First-principles data

| Formula | Symmetry | Case | Theory | Remark | E_vac − EF [eV] |
|---|---|---|---|---|---|
| (110) Al3Au4 surface | No. 139 | t_film = 9.8 Å | SCAN+rVV10 | - | 4.90 |
| PtBi2 | Pnnm | (100) surface, 11.2 Å film | vdW-DF-cx | - | 4.25 |
| (110) Co3Fe5NiPd surface | No. 99 | t_film = 7.6 Å | DFT-r2SCAN | - | 4.75 |
| GeIrZn2 | - | (0001) slab, ≈8-Å-thick layer with the outermost Zn substituted by Hg, indices in the ordered crystal's lattice basis | TASK | - | 5.21 |
| Pd5Ge | C2/m | (110) surface, 4.4 Å film | DFT-PBEsol | - | 5.17 |
| (100) CaIr2ScTa surface | No. 119 | t_film = 6.5 Å | r2SCAN+rVV10 | - | 3.84 |
| MgSc4Ag | - | (101) film, about 13 Å thick, with Zr for the outermost Sc | EV93 | - | 3.04 |
| Pd3In | P63/mmc | (0001) surface, 20.4 Å film | DFT-HSE06 | - | 4.79 |
| HfVGe | P4/nmm | (100) surface, 7.3 Å film | DFT-PBEsol | - | 4.18 |
| (100) Nb5Ti surface | No. 65 | t_film = 9.2 Å | HSEsol | - | 4.76 |
| (110) CoGeMgRu surface | No. 216 | t_film = 10.4 Å | r2SCAN+rVV10 | - | 4.32 |
| (001) AlGa3Zr3 surface | No. 12 | t_film = 12.6 Å | DFT-PBEsol | - | 3.93 |
| (001) Cu4Ni4Rh surface | No. 139 | t_film = 5.3 Å | DFT-HSE06 | doubtful | 4.27 |
| (10-10) Mo5Ta surface | No. 164 | t_film = 7.7 Å | DFT-PBEsol | - | 4.25 |
| (001) Ir2MgO6 surface | No. 136 | t_film = 18.5 Å | vdW-DF3-opt1 | - | 5.94 |
| (11-20) O3ScV surface | No. 148 | t_film = 10.3 Å | DFT-PBEsol | - | 3.70 |
| (100) BaO6Ru2 surface | No. 55 | t_film = 9.0 Å | DFT-HSE06 | doubtful | 5.12 |
| IrPt2 | - | (10-10) slab, t_film ≈ 12 Å, surface ∥ parent {211}_cubic | DFT (LDA) | - | 5.61 |
| Mn5Fe | Cmmm | (010) surface, 10.6 Å film | DFT-PBEsol | doubtful | 4.85 |
| (11-20) AlGaLaPd surface | No. 160 | t_film = 4.2 Å | DFT-PBEsol | - | 3.88 |
| Ir4Sn6Zr | - | (001) slab, ≈10-Å-thick layer with the outermost Sn substituted by Si, indices in the ordered crystal's lattice basis | DFT-r2SCAN | - | 5.01 |
| (101) Hf4PSi surface | No. 124 | t_film = 4.0 Å | MVS | - | 3.46 |
| (100) Ag3Au2Mg2 surface | No. 12 | t_film = 13.2 Å | DFT (LDA) | - | 3.49 |
| (010) LaO4Sr surface | No. 8 | t_film = 6.1 Å | DFT-PBEsol | - | 4.20 |
| (001) Ag3Pd4 surface | No. 139 | t_film = 14.0 Å | DFT-PBEsol | - | 4.53 |
| Rh2Zr | - | (100) slab, thickness ≈ 11 Å, Pt substituted for the outermost Rh | DFT-r2SCAN | - | 4.08 |
| MgTi2C | R-3m | (11-20) surface, 9.2 Å film | TM | - | 3.38 |
| (110) Co4Ga5Mn surface | No. 123 | t_film = 5.9 Å | DFT-PBEsol | - | 4.81 |
| (001) CoSiV surface | No. 62 | t_film = 13.5 Å | DFT-r2SCAN | - | 4.32 |
| AgIn3 | P-6m2 | (11-20) surface, 6.5 Å film | DFT-PBEsol | doubtful: the cells may differ in a second way, such as a distortion that only some of them made, so their differences needn't come from the stated change | 4.04 |
| FeCN2 | P63/mmc | (11-20) surface, 6.1 Å film | DFT-PBEsol | not the ground state | 4.59 |
| Ni3Al (trinickel aluminide) | No. 59 | (100) slab, t_film = 4.0 Å | WC | - | 4.83 |